Computed values

MACE-MPA-0+D3(BJ) (machine-learned potential) run on ordered SnS1.25Se0.75 (P3m1, no. 156) finished: lowest Γ-point phonon frequency excluding acoustic modes (imaginary reported as negative) = 63.99 cm-1
PET-MAD-S 1.6 (machine-learned potential) run on dititanium nitride (R-3m, no. 166) finished: lowest Γ-point phonon frequency excluding acoustic modes (imaginary reported as negative) = 234.5 cm-1